Simulation summary

When the (100) surface of TaNiAl2 in I-4m2 (9.4 Å film) is calculated with PBE (remark: doubtful: it includes the strain energy of another functional's geometry), the surface energy is 1.88 J/m². We ran PET-OMAD-S (machine-learned potential) on trigonal Sn2CuAu(10-10) surface in #164 (d_slab = 14.7 Å) and found that its surface energy is 0.75 J/m². We ran MACE-MPA-0 (machine-learned potential) on orthorhombic NiPtGeSi(010) surface in #26 (d_slab = 17.7 Å) and found that its surface energy is 1.45 J/m². When the (11-20) surface of TaNbAsP in P3m1 (10.1 Å film) is calculated with MACE-MPA-0 (machine-learned potential), the surface energy is 1.84 J/m². When orthorhombic VTiGe2(100) surface in #44 (d_slab = 9.5 Å) is calculated with PET-MAD-S 1.6 (machine-learned potential), the surface energy is 1.76 J/m². When monoclinic GaAlIn4As6(010) surface in #8 (d_slab = 18.9 Å) is calculated with PET-OMAD-S (machine-learned potential), the surface energy is 0.54 J/m². We ran r2SCAN+rVV10 on the (100) surface of ThCoSi3 in I4mm (6.2 Å film) and found that its surface energy is 1.64 J/m². We ran PET-OMat-S (machine-learned potential) on orthorhombic Al2CO(010) surface in #46 (d_slab = 7.8 Å) and found that its surface energy is 1.32 J/m². We ran PBE on hexagonal close-packed Pd(10-10) surface (d_slab = 7.1 Å) (remark: doubtful: it includes the strain energy of another functional's geometry) and found that its surface energy is 1.35 J/m². In experiments on Pd (fcc, Fm-3m), the mean surface energy is 2.1 J/m². We ran PBE on orthorhombic Sn3HfO8(010) surface in #65 (d_slab = 3.4 Å) and found that its surface energy is 1.68 J/m². When monoclinic ZnMgO2(010) surface in #8 (d_slab = 5.0 Å) is calculated with rigid-ion Morse (force field), the surface energy is 1.28 J/m². When monoclinic AlGa3As2P2(010) surface in #8 (d_slab = 7.9 Å) is calculated with SevenNet-l3i5+D3(BJ) (machine-learned potential), the surface energy is 0.96 J/m². We ran revPBE on hexagonal Hf2N2S(11-20) surface in #194 (d_slab = 7.1 Å) (remark: doubtful: it includes the strain energy of another functional's geometry) and found that its surface energy is 1.28 J/m². We ran revPBE on tetragonal TaBiO4(110) surface in #141 (d_slab = 10.6 Å) (remark: doubtful: it includes the strain energy of another functional's geometry) and found that its surface energy is 0.48 J/m². We ran LDA on rhombohedral Zn2SeTe(11-20) surface in #160 (d_slab = 4.2 Å) and found that its surface energy is 0.36 J/m². When the (11-20) surface of NaLuS2 in R-3m (3.9 Å film) is calculated with PBEsol, the surface energy is 0.72 J/m². When orthorhombic WTaN2(100) surface in #31 (d_slab = 9.2 Å) is calculated with r2SCAN (remark: doubtful: it includes the strain energy of another functional's geometry), the surface energy is 1.37 J/m². When monoclinic Te5Se(100) surface in #5 (d_slab = 11.8 Å) is calculated with r2SCAN+rVV10, the surface energy is 0.52 J/m². When monoclinic NiFeB2(010) surface in #11 (d_slab = 7.5 Å) is calculated with PBE (remark: doubtful: it includes the strain energy of another functional's geometry), the surface energy is 3.07 J/m². When rhombohedral InAlAsBi(11-20) surface in #160 (d_slab = 11.2 Å) is calculated with PBE, the surface energy is 0.40 J/m². When orthorhombic CuSrBaO3(010) surface in #44 (d_slab = 8.1 Å) is calculated with PBEsol, the surface energy is 0.79 J/m². We ran PBEsol on tetragonal PtK2H4(100) surface in #139 (d_slab = 8.5 Å) and found that its surface energy is 0.26 J/m². When the (100) surface of Hf3ZrN4 in Imm2 (6.2 Å film) is calculated with LDA, the surface energy is 3.05 J/m². When orthorhombic PdNiSi2(100) surface in #31 (d_slab = 8.5 Å) is calculated with PET-OMat-S (machine-learned potential), the surface energy is 1.37 J/m². We ran r2SCAN+D3(BJ) on the (11-20) surface of KYS2 in R-3m (8.1 Å film) and found that its surface energy is 0.88 J/m². We ran PBE on the (110) surface of MoReS2Te2 in Imm2 (15.3 Å film) and found that its surface energy is 0.41 J/m². When rhombohedral PtRh(10-10) surface in #166 (d_slab = 3.9 Å) is calculated with PBEsol, the surface energy is 2.43 J/m². We ran PBE on the (100) surface of InAlN2 in Pna21 (8.6 Å film) (remark: doubtful: it includes the strain energy of another functional's geometry) and found that its surface energy is 1.62 J/m². When the (11-20) surface of Al2PAs in R3m (7.9 Å film) is calculated with PBEsol, the surface energy is 0.87 J/m². When the (001) surface of baddeleyite-type TiO2 in P21/c (7.5 Å film) is calculated with PET-MAD-S 1.6 (machine-learned potential), the surface energy is 0.83 J/m². As measured, TiO2 (rutile, P42/mnm) has a mean surface energy of 2.2 J/m² (calorimetry). When the (110) surface plane of monteponite (CdO) (d_slab = 8.3 Å) is calculated with PBEsol, the surface energy is 1.37 J/m². Measurements on CdO (Fm-3m) find a mean surface energy of 0.5 J/m² (rough surface enthalpy from heat of dissolution of powder, heat of solution calorimetry). We ran SevenNet-l3i5 (machine-learned potential) on the (100) surface of NaFeAs in P4/nmm (9.8 Å film) and found that its surface energy is 0.60 J/m².